Calculated properties

[GGA-PBEsol] zirconium indium silicide (Zr6InSi) [P-6m2]: 589 nm reflectivity = 56.98 %, refractive index at 589 nm = 3.146, k (589 nm) = 3.473, refractive index at 193 nm = 1.372, k (193 nm) = 2.465
[GGA-PBEsol] Co3PO8 [R-3m], 20 GPa: 589 nm reflectivity = 31.11 %, refractive index at 589 nm = 3.186, k (589 nm) = 0.989, refractive index at 193 nm = 1.241, k (193 nm) = 1.372
[GGA-PBEsol] intermetallic Cr3Fe3Ga2 [Pmmm] (remark: doubtful): 589 nm reflectivity = 59.39 %, refractive index at 589 nm = 3.652, k (589 nm) = 3.785, refractive index at 193 nm = 1.454, k (193 nm) = 2.079
[DFT-LDA] intermetallic Hf4ZrRh [P4/mmm], uniaxial strain ∥ [001]: +1%, transverse dimensions constant: 589 nm reflectivity = 55.73 %, refractive index at 589 nm = 3.291, k (589 nm) = 3.365, refractive index at 193 nm = 1.174, k (193 nm) = 2.260
[GGA-PBEsol] Mo2FeB2 [P4/mbm]: 589 nm reflectivity = 57.76 %, refractive index at 589 nm = 3.712, refractive index at 193 nm = 1.782
[LAK] AgAcSeO6 [P312]: 589 nm reflectivity = 23.34 %, refractive index at 589 nm = 1.435, k (589 nm) = 1.248, refractive index at 193 nm = 1.938, k (193 nm) = 0.249
[HSE06+BSE] indium gallium aluminum nitride (InGa4AlN6) [P3], under uniaxial strain of -1.5% in the [0001] direction: 589 nm reflectivity = 18.06 %, refractive index at 589 nm = 2.478
[GGA-PBEsol] Ti2Si2WC5 [P3m1]: 589 nm reflectivity = 37.04 %, refractive index at 589 nm = 3.596, k (589 nm) = 1.312, refractive index at 193 nm = 2.136, k (193 nm) = 2.012
[r2SCAN meta-GGA] hafnium zirconium nickel arsenide (HfZr2Ni4As4) [Pm], same cell size and shape as HfZr2Pd4As4: 589 nm reflectivity = 48.50 %, refractive index at 589 nm = 3.208, k (589 nm) = 2.685, refractive index at 193 nm = 1.880, k (193 nm) = 2.129
[GGA-PBEsol] TaPt2Pd [Pmmn]: 589 nm reflectivity = 54.20 %, refractive index at 589 nm = 4.538, k (589 nm) = 2.994, refractive index at 193 nm = 1.315, k (193 nm) = 2.257
[MS-PBEl] AlTlPAs [I41md]: 589 nm reflectivity = 56.98 %, refractive index at 589 nm = 3.068, k (589 nm) = 3.461, refractive index at 193 nm = 1.248, k (193 nm) = 2.464
[rev-vdW-DF2] copper tin zinc oxide (CuSn2Zn3O6) [P4mm]: 589 nm reflectivity = 20.95 %, refractive index at 589 nm = 2.597, k (589 nm) = 0.450, refractive index at 193 nm = 1.802, k (193 nm) = 1.404
[r2SCAN meta-GGA] lithium cobalt nitride (LiCoN) [Pmn21], (010) biaxial strain, ε = +3%: 589 nm reflectivity = 55.92 %, refractive index at 589 nm = 3.195, k (589 nm) = 3.376, refractive index at 193 nm = 1.682, k (193 nm) = 1.558
[GGA-PBEsol] intermetallic WAu3 [P63/mmc]: 589 nm reflectivity = 50.02 %, refractive index at 589 nm = 3.207, k (589 nm) = 2.823, refractive index at 193 nm = 1.364, k (193 nm) = 2.376
[GGA-PBEsol] tantalum iron germanide (Ta4Fe5Ge) [P4/mmm], same cell size and shape as V4Fe5Ge: 589 nm reflectivity = 57.13 %, refractive index at 589 nm = 4.442, k (589 nm) = 3.439, refractive index at 193 nm = 2.320, k (193 nm) = 2.911
[GGA-PBEsol] intermetallic TaNi6Cd [P4/mmm]: 589 nm reflectivity = 63.35 %, k (589 nm) = 4.065, refractive index at 193 nm = 1.155, k (193 nm) = 2.002